Calculated properties

According to r2SCAN+rVV10, ZnF6 (P-1, triclinic) has an electron mass (at 17° from the normal to the ab plane) of 0.81 m_e, an electron mass (at 27° from [1−10]) of 4.7 m_e and an electron mass (at 15° from [110]) of 9.3 m_e.